Calculated properties

| Crystal | Symmetry | Theory | Result |
|---|---|---|---|
| La₄As₃O₄ | Amm2 | r²SCAN | PDOS(EF) of lanthanum 5d orbitals per eV per atom of La 0.034; PDOS(EF) of lanthanum 4f orbitals per eV per atom of La 0.010; PDOS(EF) of arsenic 4s orbitals per eV per atom of As 0.002; PDOS(EF) of arsenic 4p orbitals per eV per atom of As 0.19; PDOS(EF) of oxygen 2p orbitals per eV per atom of O 0.007 |
| zirconium tin silicide Zr₄SnSi | P4/mcc | r²SCAN | PDOS(EF) of zirconium 4d orbitals per eV per atom of Zr 0.55; PDOS(EF) of tin 5s orbitals per eV per atom of Sn 0.011; PDOS(EF) of tin 5p orbitals per eV per atom of Sn 0.095; PDOS(EF) of silicon 3p orbitals per eV per atom of Si 0.11 |
| lithium plutonium zirconium selenide Li₂PuZr₂Se₆ | C2/m | r²SCAN | PDOS(EF) of plutonium 6d orbitals per eV per atom of Pu 0.23; PDOS(EF) of plutonium 5f orbitals per eV per atom of Pu 1.63; PDOS(EF) of zirconium 4d orbitals per eV per atom of Zr 0.76; PDOS(EF) of selenium 4p orbitals per eV per atom of Se 0.055 |
| La4AgGa12 | Im-3m | r²SCAN | PDOS(EF) of lanthanum 5d orbitals per eV per atom of La 0.39; PDOS(EF) of lanthanum 4f orbitals per eV per atom of La 0.12; PDOS(EF) of silver 4d orbitals per eV per atom of Ag 0.059; PDOS(EF) of gallium 4s orbitals per eV per atom of Ga 0.068; PDOS(EF) of gallium 4p orbitals per eV per atom of Ga 0.24 |
| Pd-Ga compound Pd₇Ga₃ | C2/m | r²SCAN | PDOS(EF) of palladium 4d orbitals per eV per atom of Pd 0.20; PDOS(EF) of gallium 4s orbitals per eV per atom of Ga 0.068; PDOS(EF) of gallium 4p orbitals per eV per atom of Ga 0.27 |
| Fe-Co compound Fe₅Co₂ | C2/m | r²SCAN | PDOS(EF) of iron 3d orbitals per eV per atom of Fe 0.33; PDOS(EF) of cobalt 3d orbitals per eV per atom of Co 0.25 |
| Fe-Cu compound FeCu₃ | R3̄m | r²SCAN | PDOS(EF) of iron 3d orbitals per eV per atom of Fe 0.80; PDOS(EF) of copper 3d orbitals per eV per atom of Cu 0.11 |
| La-Zn-Al compound LaZn₂Al₂ | I4/mmm | r²SCAN | PDOS(EF) of lanthanum 5d orbitals per eV per atom of La 0.67; PDOS(EF) of lanthanum 4f orbitals per eV per atom of La 0.062; PDOS(EF) of zinc 3d orbitals per eV per atom of Zn 0.011; PDOS(EF) of aluminum 3p orbitals per eV per atom of Al 0.22 |
| palladium molybdenum telluride PdMo₆Te₆ | C2 | r2SCAN+rVV10 | PDOS(EF) of palladium 4d orbitals per eV per atom of Pd 0.84; PDOS(EF) of molybdenum 4d orbitals per eV per atom of Mo 0.44; PDOS(EF) of tellurium 5s orbitals per eV per atom of Te 0.009; PDOS(EF) of tellurium 5p orbitals per eV per atom of Te 0.43 |
| Rh-Al compound Rh₄Al₂₁ | Cmce | r²SCAN | PDOS(EF) of rhodium 4d orbitals per eV per atom of Rh 0.13; PDOS(EF) of aluminum 3p orbitals per eV per atom of Al 0.16 |
| nickel germanide Ni₂Ge | P1̄ | r²SCAN | PDOS(EF) of nickel 3d orbitals per eV per atom of Ni 0.39; PDOS(EF) of germanium 4s orbitals per eV per atom of Ge 0.061; PDOS(EF) of germanium 4p orbitals per eV per atom of Ge 0.18 |
| lutetium nickel phosphide LuNi₄P₂ | P4₂/mnm | r²SCAN | PDOS(EF) of lutetium 5d orbitals per eV per atom of Lu 0.49; PDOS(EF) of lutetium 4f orbitals per eV per atom of Lu 0.004; PDOS(EF) of nickel 3d orbitals per eV per atom of Ni 0.78; PDOS(EF) of phosphorus 3p orbitals per eV per atom of P 0.36 |